Within DFT (PBEsol), TiO₂ (anatase) (coherently strained (101) film, biaxial ε∥ = -2%, C2/m symmetry) (remark: not checked against measurements) is found to have a strain-induced energy change ΔE from the zero-stress state of 23.7 meV per formula unit and a mean in-plane stress (positive for tension) of -5.5 GPa.